Computed values

SnRa (space group Cmcm) / r2SCAN / volume: 43 Å³/atom
Cu3Au3Nb2Se8 (space group P-43m) / r2SCAN / lattice thermal conductivity along a at 300 K by the Boltzmann equation in r2SCAN: 0.67 W/(m K) / lattice thermal conductivity along b at 300 K by the Boltzmann equation in r2SCAN: 0.67 W/(m K) / lattice thermal conductivity along c at 300 K by the Boltzmann equation in r2SCAN: 0.67 W/(m K) / free path beyond which half of the heat is carried at 300 K by the Boltzmann equation in r2SCAN: 76.7 nm / mean lattice thermal conductivity with one isotope of each element at 300 K by the Boltzmann equation in r2SCAN: 0.67 W/(m K) / share of the heat-carrying phonons' scattering that is by four-phonon collisions at 300 K by the Boltzmann equation in r2SCAN: 26.4 %
Mn₂Nd₂O₇ (space group P2₁) / r²SCAN+U / formation energy: -2.8 eV/atom
BaNi2P8 (space group Fm-3m) / r2SCAN / highest vibration at Γ, without the longitudinal shift: 516 cm⁻¹ / lowest optical vibration: -288 cm⁻¹
GaAgBa₃Te₅ (space group Pnma) / r²SCAN+rVV10 / magnetic moment: 0.0 μB/atom
hematite (Fe₂O₃) / r2SCAN / density: 5.32 g/cm³ / energy above competing phases: -80 meV/atom / cohesive energy: 5.26 eV/atom [observed: density = 5.24 g/cm³ (α, mineral), cohesive energy = 2404.3 kJ/mol (298.15 K, atomisation enthalpy at 298 K)]
PtCuO₂ (space group Pmna), temperature: 300, grain: 50 / Boltzmann equation in PET-OMat, on a structure that the potential relaxed and DFT didn't / mean lattice thermal conductivity in grains of 50 nm at 300 K by the Boltzmann equation in a learned potential: 9.94 W/(m K)
B₄P₄H₁₆F₄ (space group P1) / r²SCAN+rVV10 / formation energy: -0.7 eV/atom
BeSiB₂N₄ (space group I4̄2m) / r2SCAN / magnetic moment: 0.0 μB/atom
Al₂CaC₂ (space group Pnma) / Meep, on r²SCAN with the gap of HSE06 / wire-grid extinction ratio at 193 nm: 27.6 dB / wire-grid transmittance at 193 nm: 29 %
Y3O2NS (space group P63mc) / HSE06 / volume: 17 Å³/atom
LiGe₂SbTe₄ (space group R3m), (011̄8) surface / r²SCAN+rVV10 / surface energy: 0.4 J/m2
Hf3TiNi2Pd2Ge4 (space group Cmm2), (110) surface, no spin / r2SCAN (remark: may be polar) / surface energy: 2.0 J/m2
WMoB8 (space group P-6m2), (20-23) surface / r2SCAN / surface energy: 3.3 J/m2
VTaTiC₃ (space group P3m1) / r2SCAN / magnetic moment: 0.0 μB/atom
CsNaGd2S4 (space group R-3m) / HSE06 / calculated band gap: 3.1 eV